Ru(dmpd)2 adsorbed on Ru(0001) precovered with 7.5 NH per nm², 1.59 nm² cell, dmpd: 2,4-dimethylpentadienyl by rev-vdW-DF2 -> longest Ru-C bond length within the adsorbate 2.26 Å, longest C-C bond length within the adsorbate 1.51 Å
a-In–Ga–Zn–O with cation ratio In:Ga:Zn = 2:1:1, In atom (bonded to 5 O; 2.53 Å from the defect) at an O vacancy holding one H (charge -1; as H on metal; the missing O was bonded to 2 In and 2 Zn; nearest metals Zn at 1.5 Å, In at 2.1 Å, In at 2.2 Å, Zn at 2.4 Å and In at 3.4 Å) by LAK on r²SCAN geometries (remark: such values missed their lab check, which had only other elements; a learned potential made the glass; it may ionize in a larger cell; metals trap two of the electrons, and in HSE06 such forms are almost never as stable as charge +1) -> quadrupole coupling C_Q of ¹¹⁵In -196 MHz
aqueous species BF₂(OH)₂⁻, singlet tetrahedral complex by B3LYP-D4/C-PCM with no outer waters -> highest harmonic wavenumber 3834 cm-1
bare Mo(110) surface, ordered monolayer of the thiol C10H5F17S (R-SH → RS* + ½ H2, R = 1H,1H,2H,2H-perfluorodecyl), molecules packed at 2.38 per nm², 1 to a cell by optB88-vdW on rev-vdW-DF2 geometries (remark: this kind of calculation missed its lab check; such changes were mostly too negative; noisy by about 0.05 eV) -> change in work function on coating 0.01 eV